Calculated properties

At the PET-OMat-S (machine-learned potential) level, MoFe5 (C2/m) shows a lowest zone-centre optic mode frequency (negative when imaginary) of 160.2 1/cm.

At the HSE06 level, CrAg3Te4 (P-43m) shows a lowest zone-centre optic mode frequency (negative when imaginary) of 24.75 1/cm.

At the HSE06 level, Ta3Pb (Cmcm) shows a lowest zone-centre optic mode frequency (negative when imaginary) of 41.20 1/cm.

According to SevenNet-0 (machine-learned potential), PbZrP2O8 (P-3m1) (cell parameters taken from BaZrP2O8) has a lowest zone-centre optic mode frequency (negative when imaginary) of -89.14 1/cm.

According to PET-OMAD-S (machine-learned potential), wurtzite InP has a lowest zone-centre optic mode frequency (negative when imaginary) of 52.42 1/cm.

At the PET-OMat-S (machine-learned potential) level, Ag2SiSe3 (P2_1/c) (uniaxial strain ∥ [010]: -3.6%) shows a lowest zone-centre optic mode frequency (negative when imaginary) of 18.35 1/cm.

At the PBEsol level, Sc3O4Br (P4/mmm) shows a lowest zone-centre optic mode frequency (negative when imaginary) of -58.03 1/cm, an average high-frequency dielectric constant of 5.071, a mean long-wavelength refractive index of 2.252 and a birefringence (ne − no) of -0.280.

At the PBEsol level, B3AlSb3As (Amm2) (at 1.5 GPa) shows a lowest zone-centre optic mode frequency (negative when imaginary) of 72.49 1/cm.